{"formula": "Sc2RuCu", "sg": "Fm-3m", "xc": "PET-OMAD-S (machine-learned potential)", "formation energy [eV atom⁻¹]": -0.5}
{"formula": "Pb2Cd2HgSe5", "sg": "Cm", "xc": "OFR2", "remark": "doubtful: it includes the strain energy of another functional's geometry", "formation energy [eV atom⁻¹]": -0.4}